{"formula": "Ni-Ag-Al compound NiAgAl₂", "sg": "C2/m, monoclinic", "case": "(010) facet, 8.5 Å slab", "xc": "PET-OMat-S (machine-learned potential)", "specific surface energy [J/m²]": 1.2}